Simulation summary

| compound | system | theory | remark | H binding energy relative to interstitial H 4.3 Å into a-SiO2, positive if bound, EF at the CBM of a-Al2O3 [eV] |
|---|---|---|---|---|
| oxygen-vacancy–hydrogen complex near the interface of an amorphous Al2O3 film on amorphous SiO2 | distance from interface 2 into the amorphous Al2O3: 1.2 Å | HSE06 | one site in one model; not checked against measurements | 0.95 |